Simulation summary

Within MS2, InAl2P2As [P3m1, trigonal] is found to have a formation energy per atom of -0.5 eV/atom.
Li4NbO4 [I4/m] was studied in GGA-PBE, where its formation energy per atom equals -2.2 eV/atom.
ordered GaP0.25As0.5Sb0.25 [Pm, monoclinic] was studied in GGA-PBE, where its formation energy per atom equals -0.3 eV/atom.
Within LDA, HfZrTiN3 [P3m1, trigonal] is found to have a formation energy per atom of -2.4 eV/atom.
Within MACE-MPA-0 (machine-learned potential), Rb2AgSbI6 [P4/mmm, tetragonal] is found to have a formation energy per atom of -0.9 eV/atom.
Within SevenNet-0 (machine-learned potential), MgZn5O6 [R3, rhombohedral] is found to have a formation energy per atom of -1.7 eV/atom.
Within GGA-PBEsol, SnSiO3 [R-3, rhombohedral] is found to have a formation energy per atom of -2.2 eV/atom.
CSi5N8 [I-4, tetragonal] was studied in PET-OMat-S+D3(BJ) (machine-learned potential), where its formation energy per atom equals -0.8 eV/atom.
Within GGA-PBE, SrHgO2 [Pnma, orthorhombic] (remark: doubtful: it includes the strain energy of another functional's geometry) is found to have a formation energy per atom of -1.7 eV/atom.
FeNbS4 [Pm] was studied in GGA-PBE (remark: doubtful: it includes the strain energy of another functional's geometry), where its formation energy per atom equals -0.7 eV/atom.
RbFeTa2O7 [Pmc21, orthorhombic] was studied in PBE+U, where its formation energy per atom equals -2.8 eV/atom.
Within PET-OMat-S (machine-learned potential), ordered InTe0.5S0.5 [P21/m, monoclinic] (remark: doubtful) is found to have a formation energy per atom of -0.4 eV/atom.